formula, space group, theory, remark, heat of formation [eV/atom]
trigonal Hg3Mn3Se4Te2, P3m1, DFT (LDA), not the ground state; doubtful: it includes the strain energy of another functional's geometry, 0.08
rhombohedral Cd4SSe2Te, R3m, TM, doubtful: it includes the strain energy of another functional's geometry, -0.46